Simulation summary

r²SCAN predicts that LaAuIn2Si (space group Imm2) has a density of 8.474 g/cm³, a mean distance to the nearest neighbour of 2.767 Å, a lattice constant a of 4.522 Å, a lattice constant b of 4.657 Å, a lattice constant c of 11.05 Å and a mean distance from the Au site to its 10 nearest neighbours of 3.083 Å.

r²SCAN predicts that Ag4CuAu3Sb4 (space group I-42m) has a density of 10.46 g/cm³, a mean distance to the nearest neighbour of 2.827 Å, a lattice constant a of 6.194 Å, a lattice constant c of 13.01 Å, a mean distance from Cu to its 12 nearest neighbours of 2.907 Å and a mean distance from Au to its 12 nearest neighbours of 2.957 Å.

PBEsol gives LaPdNiP2 (space group I-4m2) a density of 7.577 g/cm³, a mean distance to the nearest neighbour of 2.511 Å, a lattice constant a of 4.069 Å, a lattice constant c of 9.688 Å and a mean distance from the Pd site to its 4 nearest neighbours of 2.390 Å.

r2SCAN+D3(BJ) predicts that Mg3InAlS6 (space group R3m) has a density of 2.837 g/cm³, a mean distance to the nearest neighbour of 2.413 Å, a lattice constant a of 3.861 Å, a lattice constant c of 55.37 Å and a mean distance from the Mg site to its 4 nearest neighbours of 2.416 Å.

r²SCAN predicts that Sc3GaAl2N6 (space group P-3m1) has a density of 4.718 g/cm³, a mean distance to the nearest neighbour of 2.133 Å, a lattice constant a of 3.066 Å, a lattice constant c of 14.81 Å and a mean distance from the Ga site to its 6 nearest neighbours of 2.133 Å.

r²SCAN predicts that HfPdAgGa (space group F-43m) has a density of 11.42 g/cm³, a mean distance to the nearest neighbour of 2.795 Å, a lattice constant a of 6.455 Å and a mean distance from the Ag site to its 8 nearest neighbours of 2.795 Å.

PBEsol predicts that BiTeS (space group P1) has a density of 6.691 g/cm³, a mean distance to the nearest neighbour of 2.639 Å, a mean distance from S to its nearest neighbour of 2.521 Å and a mean distance from Te to its nearest neighbour of 2.683 Å.

r²SCAN predicts that Ti4CuAg (space group P4/mmm) has a density of 6.224 g/cm³, a mean distance to the nearest neighbour of 2.761 Å, a lattice constant a of 2.933 Å, a lattice constant c of 11.26 Å and a mean distance from the Cu site to its 12 nearest neighbours of 2.770 Å.

PBEsol gives NbAu6Ga (space group P4/mmm) a density of 16.40 g/cm³, a mean distance to the nearest neighbour of 2.836 Å, a lattice constant a of 4.261 Å, a lattice constant c of 7.497 Å and a mean distance from the Au site to its 12 nearest neighbours of 2.896 Å.

r²SCAN gives HfAu2 (space group P6/mmm) a density of 17.35 g/cm³, a mean distance to the nearest neighbour of 2.764 Å, a lattice constant a of 4.679 Å, a lattice constant c of 2.890 Å and a mean distance from the Au site to its 3 nearest neighbours of 2.701 Å.

r²SCAN predicts that Nb3W3Mo3MnFe2 (space group Imm2) (remark: doubtful) has a density of 11.71 g/cm³, a mean distance to the nearest neighbour of 2.692 Å, a lattice constant a of 4.414 Å, a lattice constant b of 13.23 Å, a lattice constant c of 6.237 Å and a mean distance from Mn to its 8 nearest neighbours of 2.691 Å.

r²SCAN predicts that MgTiPt2 (space group P4/mmm) has a density of 12.41 g/cm³, a mean distance to the nearest neighbour of 2.744 Å, a lattice constant a of 2.895 Å, a lattice constant c of 7.381 Å and a mean distance from the Ti site to its 12 nearest neighbours of 2.786 Å.

HSE06 predicts that CdHgS2 (space group Cm) has a density of 6.086 g/cm³, a mean distance to the nearest neighbour of 2.552 Å, a lattice constant a of 13.85 Å, a lattice constant b of 4.179 Å, a lattice constant c of 7.221 Å and a β of the conventional cell of 100.1 °.

r²SCAN predicts that TaNb2TiC4 (space group P3m1) has a density of 7.572 g/cm³, a mean distance to the nearest neighbour of 2.107 Å, a lattice constant a of 3.649 Å, a lattice constant c of 8.801 Å and a mean distance from the Ti site to its 4 nearest neighbours of 2.114 Å.

r²SCAN predicts that Ba3TiSn2O9 (space group P-3m1) has a density of 6.830 g/cm³, a mean distance to the nearest neighbour of 2.190 Å, a lattice constant a of 5.777 Å, a lattice constant c of 7.077 Å and a mean distance from the Ti site to its 6 nearest neighbours of 1.988 Å.

PBEsol predicts that Mn3SnAs (space group P-4m2) has a density of 6.423 g/cm³, a mean distance to the nearest neighbour of 2.457 Å, a lattice constant a of 4.208 Å, a lattice constant c of 5.234 Å and a mean distance from the Sn site to its 8 nearest neighbours of 2.802 Å.